DFT (PBEsol) predicts that gold interfacial diffusion at the coincidence-lattice interface of Ir(111) against O-terminated SiO2 α-quartz (0001) (near-coincidence 13:4 cell, rotated through 13.9°, SiO2 layer under -0.4% and -0.4% in-plane strain) (remark: the same calculation in r2SCAN missed its lab check; an idealized interface; may depend on the cell's width) has an Au interstitial(cy) migration barrier along [-101] of 1.39 eV and an Au interstitial(cy) migration barrier along [1-21] of 1.39 eV.